DFT results

r2SCAN+rVV10 gives a B-on-Ge substitution (B(Ge)) in GeAs2Te4 (space group #166) (substituted fraction x = 1/4) a lattice constant a of 4.119 Å, a lattice constant c of 39.70 Å, a mean distance from the doped site to its 6 nearest neighbours of 2.817 Å and a change in volume per atom of 0.277 %.

rVV10 gives a P-on-Se substitution (P(Se)) (site 2 of 2) in MoNb2Se2Te4 (space group #156) (12.5% P doping) a lattice constant a of 3.596 Å, a lattice constant c of 20.96 Å, a mean distance from the doped site to its 3 nearest neighbours of 2.479 Å and a change in volume per atom of -1.397 %.

r²SCAN predicts that Al substituting for Zn (6-fold site) in SrZn5 (space group P6/mmm) (1 in 30) has a lattice constant a of 5.484 Å, a lattice constant c of 4.206 Å, a mean distance from the doped site to its 6 nearest neighbours of 2.647 Å and a change in volume per atom of 0.293 %.

r²SCAN gives Pt substituting for Rh in La2RhZn3 (space group Pmm2) (1 in 4) a lattice constant a of 3.935 Å, a lattice constant b of 4.487 Å, a lattice constant c of 7.668 Å, a mean distance from the doped site to its 3 nearest neighbours of 2.606 Å and a change in volume per atom of 0.208 %.

HSE06 gives ZnCa2O3 (space group #36) a lattice constant a of 11.26 Å, a lattice constant b of 6.488 Å, a lattice constant c of 4.850 Å, a density of 3.629 g/cm³, a mean distance to the nearest neighbour of 2.063 Å and a shortest distance between two atoms of 1.950 Å.

PBEsol gives a Sr-on-Gd substitution (Sr(Gd)) in Sn3Gd (space group #123) (substituted fraction x = 1/8) a lattice constant a of 4.661 Å, a lattice constant c of 4.666 Å, a mean distance from the doped site to its 12 nearest neighbours of 3.333 Å and a change in volume per atom of 1.009 %.

HSE06 predicts that a P-on-O substitution (P(O)) (4-fold site) in Mg2V2O7 (magnesium pyrovanadate) (space group #12) (substituted fraction x = 1/21) has a lattice constant a of 6.459 Å, a lattice constant b of 8.755 Å, a lattice constant c of 5.026 Å, a mean distance from the doped site to its nearest neighbour of 2.194 Å and a change in volume per atom of 4.766 %.

PBEsol gives NiPd2Pt2Fe5 (space group #99) a lattice constant a of 2.648 Å, a lattice constant c of 18.30 Å, a density of 12.17 g/cm³, a mean distance to the nearest neighbour of 2.598 Å and a shortest distance between two atoms of 2.483 Å.